Calculated properties

Tl(0001) in contact with N-ended Ti₃AlN(001) by r2SCAN+rVV10 => separation work 1.19 J/m2, interfacial work of adhesion (bounded above by 2γ of the metal) 0.94 J/m2, Young–Dupré contact angle 0 degrees, interfacial spacing d 2.45 Å
cubic CsAu(110) on a hexagonal MoSe₂(0001) substrate by r2SCAN+rVV10 => ideal work of separation (W_sep) 0.37 J/m2, shortest interfacial contact distance 3.43 Å, interface dipole (ID) -0.92 eV
Ru(0001) in contact with Hf-ended SrHfO₃(101) by r2SCAN+rVV10 => interfacial spacing d 2.13 Å
β-(Al₀.₃₇₅Ga₀.₆₂₅)₂O₃/β-(Al₀.₂₅Ga₀.₇₅)₂O₃ heterojunction grown on β-AlGaO₃(001) by a dielectric-dependent hybrid+SOC => conduction band offset ΔEc (positive if lower in β-(Al0.375Ga0.625)2O3) -0.241 eV, calculated energy gap of β-(Al0.375Ga0.625)2O3 5.994 eV, calculated energy gap of β-(Al0.25Ga0.75)2O3 5.659 eV
hexagonal Zr(0001) on a cubic NdB₆(111) substrate by r2SCAN+rVV10 => ideal work of separation (W_sep) 3.09 J/m2, shortest interfacial contact distance 2.33 Å, work function difference (Zr minus NdB₆) 0.28 eV
tetragonal AlGaAs₂(112) [zincblende (110)] on a tetragonal CuAlSe₂(110) substrate, lattice match 2 by r2SCAN+rVV10 => ideal work of adhesion 1.44 J/m2, shortest interfacial contact distance 2.32 Å, interfacial dipole step Δ_dip -0.09 eV
Bi(0001) in contact with V-ended V₂AlC(0001) by r2SCAN+rVV10 => separation work 1.73 J/m2, Young–Dupré contact angle 0 degrees, interfacial spacing d 2.46 Å
crystalline MoC on amorphous HfO2 with 2 O/nm² between them by r2SCAN with HSE06 band edges (remark: a learned potential made the glass; doubtful) => EF − Ev at the interface 3.822 eV
Pd(111) in contact with YF₃(010) by r2SCAN+rVV10 => interfacial spacing d 2.38 Å
D88 Ti₅Si₃(101̄0) on a cubic Sc₃InN(110) substrate by r2SCAN+rVV10 => ideal work of separation (W_sep) 2.51 J/m2, shortest interfacial contact distance 2.35 Å, work function difference (Ti₅Si₃ minus Sc₃InN) 0.86 eV
tetragonal Ta₂Se(001) on an orthorhombic Ag₂BaSnS₄(001) substrate by r2SCAN+rVV10 => shortest interfacial contact distance 3.05 Å, interface dipole (ID) -0.31 eV
rhombohedral CaCN₂(112̄0) on a tetragonal BaTiO₃(110) substrate by r2SCAN+rVV10 => ideal work of separation (W_sep) 1.29 J/m2, shortest interfacial contact distance 2.14 Å, interface dipole (ID) -0.65 eV
C2/m CuAl(001) on Fm-3m NiO(100) by r2SCAN+rVV10 => shortest interfacial contact distance 1.87 Å, interface dipole (ID) 0.82 eV
rhombohedral RbTmS₂(101̄4) grown on tetragonal AlInP₂(100) [zincblende (110)] by r2SCAN+rVV10 with HSE06 band edges (remark: 4f levels left out) => valence band offset ΔEv (positive if lower in AlInP₂) -0.79 eV, conduction band offset ΔEc (positive if lower in AlInP₂) 0.21 eV
Hg₀.₃₁₂₅Zn₀.₆₈₇₅Se₀.₉₃₇₅Te₀.₀₆₂₅/Hg₀.₃₁₂₅Cd₀.₆₈₇₅S₀.₈₇₅Te₀.₁₂₅ heterojunction grown on InP(001) by HSE06+SOC => conduction band offset ΔEc (positive if lower in Hg₀.₃₁₂₅Zn₀.₆₈₇₅Se₀.₉₃₇₅Te₀.₀₆₂₅) -0.293 eV, valence band offset ΔEv (positive if lower in Hg₀.₃₁₂₅Cd₀.₆₈₇₅S₀.₈₇₅Te₀.₁₂₅) 0.242 eV, calculated energy gap of Hg₀.₃₁₂₅Zn₀.₆₈₇₅Se₀.₉₃₇₅Te₀.₀₆₂₅ 1.168 eV, calculated energy gap of Hg₀.₃₁₂₅Cd₀.₆₈₇₅S₀.₈₇₅Te₀.₁₂₅ 1.118 eV
RhTe on Si(001) by DFT (r2SCAN) => energy per unit interface area -0.25 J/m2
1L GeS contacted by Pd(111) by r2SCAN+rVV10 => unrelaxed work of separation W_sep 1.933 J/m2, height of the monolayer above the substrate surface 2.026 Å, WF of the contact 5.333 eV, E_vac(with sheet) − E_vac(without sheet) -1.005 eV
Al₂O₃ with a crystalline Mo₃Ti overlayer, interfacial oxygen 4.5 nm⁻² by DFT (r2SCAN) (remark: a learned potential made the glass; this method failed its lab check) => EWF 4.252 eV
Ir(001) in contact with BaWO₄(101) by r2SCAN+rVV10 (remark: this method failed a lab check: a work of adhesion's change between two substrates) => separation work 0.78 J/m2, interfacial work of adhesion (bounded above by 2γ of the metal) 0.78 J/m2, Young–Dupré contact angle 141 degrees
substitutional Be impurity (Al or Ga site) at the AlAs/GaAs(001) interface, sheet concentration of 0.78×10¹⁴ atoms/cm² by DFT (r2SCAN) => interfacial segregation energy relative to bulk GaAs 0.05 eV, interfacial segregation energy relative to bulk AlAs -0.32 eV
monoclinic La₂Si₂O₇(011) grown on cubic BeSe(100) by r2SCAN+rVV10 with HSE06 band edges => valence band offset ΔEv (positive if lower in BeSe) -2.48 eV, conduction band offset ΔEc (positive if lower in BeSe) 1.13 eV
cubic LaN(100) on a tetragonal Ba₄Sb₂O(001) substrate by r2SCAN+rVV10 => ideal work of separation (W_sep) 0.59 J/m2, shortest interfacial contact distance 2.77 Å, interface dipole (ID) -0.61 eV
monolayer MoSe2 on Cu3Au(111) by r2SCAN+rVV10 => unrelaxed work of separation W_sep 0.689 J/m2, height of the monolayer above the substrate surface 2.705 Å, WF of the contact 5.194 eV, E_vac(with sheet) − E_vac(without sheet) -0.773 eV
tetragonal YSi₂(001) deposited on sulvanite-type Cu₃VSe₄(100) by r2SCAN+rVV10 with HSE06 band edges (remark: this method failed a lab check: a barrier's change between two metals on one substrate) => Ec − EF at the interface 0.74 eV, EF − Ev at the interface 0.96 eV